Calculated properties

gas-phase reaction HfCp2Cl2 → HfCpCl2 + Cp by PBE0-D3(BJ) → shortest Hf-C distance to the leaving ligand in the reactant 2.480 Å, longest hafnium-carbon distance to the departing ligand in the reactant 2.519 Å, cumulative Wiberg-Mayer bond order of the leaving ligand to the remaining fragment 1.29, atoms-in-molecules (AIM) charge on the leaving ligand in the reactant -0.46 e, electronic dissociation energy with fragments kept at their geometries in the reactant 485 kJ/mol